crystal	case	method	remark	result
amorphous oxide of In and Zn in the atomic ratio 1:3	O atom (neighbours Zn at 1.87 Å (which has 3 O), Zn at 1.94 Å (4 O), Zn at 2.03 Å (4 O), Zn at 2.04 Å (4 O); 2.04 Å from the defect) at an O vacancy holding one H (charge 0; as H on metal; the missing O was bonded to 4 Zn; nearest metals Zn at 1.9 Å, Zn at 2.1 Å, Zn at 2.1 Å, Zn at 2.7 Å and Zn at 3.3 Å)	LAK on r2SCAN geometries	a learned potential made the glass; the structure isn't a minimum in HSE06; it may ionize in a larger cell; this form is never the stable one in HSE06	l = 0 component of the spin population in the atom's PAW augmentation sphere 0.004 electrons; np↑ − np↓ within the atomic PAW sphere 0.040 electrons
amorphous In-Ga-Zn oxide (In:Ga:Zn = 3:1:1)	O atom (neighbours Ga at 1.91 Å (which has 3 O), Zn at 1.95 Å (4 O), In at 2.16 Å (6 O); 2.86 Å from the defect) at an O vacancy with one H 2.2 Å away (charge 0; as H on metal; the missing O was bonded to 2 In and 1 Ga; the metals nearest to the vacant site are In at 1.7 Å, Ga at 1.9 Å, In at 2.9 Å, Zn at 3.2 Å and In at 3.4 Å)	DFT-r2SCAN	a learned potential made the glass; it may ionize in a larger cell; this form is never the stable one in HSE06	l = 0 component of the spin population in the atom's PAW augmentation sphere 0.011 electrons; np↑ − np↓ within the atomic PAW sphere 0.075 electrons
amorphous In-Ga-Zn-O (In:Ga:Zn = 2:1:3)	O atom (neighbours Zn at 1.95 Å (which has 2 O), Zn at 2.06 Å (4 O), In at 2.23 Å (6 O), In at 2.28 Å (6 O); 3.77 Å from the defect) at an O vacancy holding one H (charge 0; as H on metal; the missing O was bonded to 1 In and 2 Zn; nearest metals Zn at 1.9 Å, In at 2.2 Å, Zn at 2.2 Å, In at 2.8 Å and Zn at 3.1 Å)	LAK on r2SCAN geometries	a learned potential made the glass; it may ionize in a larger cell; this form is never the stable one in HSE06	l = 0 component of the spin population in the atom's PAW augmentation sphere 0.007 electrons; np↑ − np↓ within the atomic PAW sphere 0.055 electrons
amorphous In-Ga-Zn-O (In:Ga:Zn = 1:1:2)	Zn atom (neighbours O at 1.94, 1.96 and 1.98 Å; nearest metal Zn at 2.64 Å; 1.86 Å from the defect) with the most spin in its sphere at an O vacancy with one H 2.1 Å away (charge 0; as H on metal; the missing O was bonded to 1 In, 1 Ga and 2 Zn; the metals nearest to the vacant site are Zn at 1.6 Å, Zn at 1.9 Å, In at 2.2 Å, Ga at 3.0 Å and Ga at 3.5 Å)	LAK on r2SCAN geometries	a learned potential made the glass; it may ionize in a larger cell; this form is never the stable one in HSE06	l = 0 component of the spin population in the atom's PAW augmentation sphere 0.057 electrons; np↑ − np↓ within the atomic PAW sphere 0.058 electrons; d-orbital spin population in the atom's PAW sphere 0.006 electrons
amorphous InGaZnO4 of low density (5.53 g/cm³)	O atom (neighbours Zn at 1.95 Å (which has 4 O), In at 2.17 Å (3 O), In at 2.19 Å (5 O), In at 2.25 Å (5 O); 2.82 Å from the defect) at an O vacancy holding one H (charge 0; as H on metal; the missing O was bonded to 4 In; nearest metals In at 2.2 Å, In at 2.3 Å, In at 2.6 Å, In at 2.7 Å and Ga at 3.6 Å)	LAK on r2SCAN geometries	a learned potential made the glass; this form is never the stable one in HSE06	l = 0 component of the spin population in the atom's PAW augmentation sphere 0.010 electrons; np↑ − np↓ within the atomic PAW sphere 0.094 electrons
amorphous In-Ga-Zn oxide (In:Ga:Zn = 2:1:1)	Ga atom (neighbours O at 1.80, 1.90 and 1.98 Å; nearest metal In at 2.99 Å; 1.69 Å from the defect) with the most spin in its sphere at an O vacancy with one H 3.4 Å away (charge 0; as H on metal; the missing O was bonded to 3 In and 1 Zn; the metals nearest to the vacant site are Ga at 1.7 Å, In at 1.8 Å, In at 2.3 Å, Zn at 2.9 Å and In at 3.6 Å)	HSE06 on r2SCAN geometries	a learned potential made the glass; this form is never the stable one in HSE06	l = 0 component of the spin population in the atom's PAW augmentation sphere 0.124 electrons; np↑ − np↓ within the atomic PAW sphere 0.107 electrons; d-orbital spin population in the atom's PAW sphere 0.005 electrons
amorphous In-Ga-Zn oxide (In:Ga:Zn = 3:1:2)	Ga atom (neighbours O at 1.85, 1.94, 1.97, 1.99 and 2.04 Å; nearest metal Ga at 2.84 Å; 4.25 Å from the defect) at an O vacancy with one H 3.6 Å away (charge 0; as H on metal; the missing O was bonded to 3 In and 1 Ga; the metals nearest to the vacant site are Zn at 1.7 Å, Ga at 1.8 Å, In at 2.5 Å, Zn at 2.9 Å and Zn at 3.5 Å)	HSE06 on r2SCAN geometries	a learned potential made the glass; this form is never the stable one in HSE06	l = 0 component of the spin population in the atom's PAW augmentation sphere 0.002 electrons; np↑ − np↓ within the atomic PAW sphere 0.002 electrons; d-orbital spin population in the atom's PAW sphere 0.000 electrons
amorphous oxide of Ga and Zn in the atomic ratio 1:5	H atom (neighbours Zn at 1.68 Å (which has 3 O), Zn at 1.68 Å (3 O); nearest O at 2.83 and 2.91 Å) at an O vacancy holding one H (charge 0; as H on metal; the missing O was bonded to 4 Zn; nearest metals Zn at 2.0 Å, Zn at 2.0 Å, Zn at 2.1 Å, Zn at 2.3 Å and Zn at 3.5 Å)	HSE06 on r2SCAN geometries	a learned potential made the glass; it may ionize in a larger cell; this form is never the stable one in HSE06	l = 0 component of the spin population in the atom's PAW augmentation sphere 0.015 electrons
amorphous In-Ga-Zn-O (In:Ga:Zn = 1:2:1)	H atom (no metal; nearest O at 2.44 and 2.65 Å; H at 0.748 Å) at an O vacancy with two H 2.4 and 2.7 Å away (charge +1; as H2; the missing O was bonded to 1 In, 1 Ga and 1 Zn; the metals nearest to the vacant site are Ga at 2.0 Å, Zn at 2.0 Å, In at 2.9 Å, Ga at 3.1 Å and Ga at 3.2 Å)	LAK on r2SCAN geometries	a learned potential made the glass; this form is never the stable one in HSE06	l = 0 component of the spin population in the atom's PAW augmentation sphere 0.011 electrons
amorphous In-Ga-Zn-O (In:Ga:Zn = 4:2:3)	Zn atom (neighbours O at 1.88, 1.93 and 2.01 Å; nearest metal In at 2.66 Å; 1.86 Å from the defect) at an O vacancy holding one H (charge 0; as H on metal; the missing O was bonded to 2 In and 1 Zn; nearest metals Zn at 1.9 Å, In at 1.9 Å, In at 2.9 Å, In at 2.9 Å and Ga at 3.2 Å)	HSE06 on r2SCAN geometries	a learned potential made the glass; this form is never the stable one in HSE06	l = 0 component of the spin population in the atom's PAW augmentation sphere 0.044 electrons; np↑ − np↓ within the atomic PAW sphere 0.061 electrons; d-orbital spin population in the atom's PAW sphere 0.014 electrons
amorphous Ga2O3	Ga atom (neighbours O at 1.80, 1.82, 1.85 and 1.92 Å; nearest metal Ga at 2.93 Å; 2.25 Å from the defect) at an O vacancy with one H 2.1 Å away (charge 0; as H on metal; the missing O was bonded to 3 Ga; the metals nearest to the vacant site are Ga at 1.1 Å, Ga at 1.8 Å, Ga at 3.0 Å, Ga at 3.5 Å and Ga at 3.7 Å)	DFT-r2SCAN	a learned potential made the glass; this form is never the stable one in HSE06	l = 0 component of the spin population in the atom's PAW augmentation sphere -0.001 electrons; np↑ − np↓ within the atomic PAW sphere -0.001 electrons; d-orbital spin population in the atom's PAW sphere 0.003 electrons
amorphous oxide of Ga and Zn in the atomic ratio 5:1	O atom (neighbours Ga at 1.87 Å (which has 4 O), Ga at 1.95 Å (5 O), Ga at 2.00 Å (4 O); 1.79 Å from the defect) at an O vacancy with one H 2.9 Å away (charge 0; as H on metal; the missing O was bonded to 3 Ga; the metals nearest to the vacant site are Ga at 1.7 Å, Ga at 1.8 Å, Ga at 2.2 Å, Ga at 3.4 Å and Ga at 3.4 Å)	LAK on r2SCAN geometries	a learned potential made the glass; this form is never the stable one in HSE06	l = 0 component of the spin population in the atom's PAW augmentation sphere 0.008 electrons; np↑ − np↓ within the atomic PAW sphere 0.068 electrons